We ran DFT (PBEsol) on MgZnGe2O6 (Cm, no. 8) and found that its computed Eg is 0.48 eV.
When β-B2HfO5 ([001]–[010] shear strain: +6.75%) is calculated with HSE06@PBE, the computed Eg is 6.30 eV.
We ran HSEsol on K2NaSbCl6 (Fm-3m, no. 225) and found that its computed Eg is 3.83 eV.
When Tl2MgZnH6 (Fm-3m) (+0.8% biaxial strain in the (110) plane) is calculated with HSEsol (remark: doubtful: the step to a band edge, which was taken from another method's bands, may not hold here), the computed Eg is 1.43 eV.